DFT results

Formula & Symmetry & System & Functional & Remark & Electron affinity [eV] & observed \\
\hline
CdSe & - & slab cut parallel to the (10-10) plane, about 15 Å thick & PBEsol & - & 4.7 & - \\
ordered GeS$_{0.5}$Se$_{0.5}$ & Cm, No. 8 & (010) surface plane, 9.6 Å film & HSEsol & - & 4.0 & - \\
GeSiO4 & I41md & (110) surface, 4.3 Å film & PBE0@PBE & - & 4.6 & - \\
Hf$_2$TiS$_6$ & C2/m, No. 12 & atomically thin sheet, 2 layers & HSE06 & - & 5.3 & - \\
antifluorite Li$_2$Te & Fm-3m, No. 225 & (111) surface plane, 7.4 Å film & HSE06@PBE & - & 1.3 & - \\
ordered PbSe$_{0.5}$S$_{0.5}$ & P4/mmm, No. 123 & (110) surface plane, 6.1 Å film & PBE & - & 3.0 & - \\
B3N2P & Imm2 & (100) surface, 5.5 Å film & LDA & - & 4.5 & - \\
ZrSnS$_4$ & P2/m, No. 10 & atomically thin sheet, 4 layers & r2SCAN+rVV10 & - & 6.5 & - \\
chalcopyrite CuInTe$_2$ & - & (110) surface plane, 4.4 Å film & HSE06 & - & 3.6 & - \\
Al2O3 & R-3 & (11-20) surface, 4.8 Å film & PBEsol & - & 3.6 & Al2O3 (phase not stated): electron affinity = 1 eV \\
2H-WSSe & P63mc & sheet, 1 layer & PBE+D3(BJ) & doubtful & 3.2 & - \\
beta-Mg$_2$P$_2$O$_7$ & - & (110) surface plane, 15.0 Å film & PBE & - & 2.3 & - \\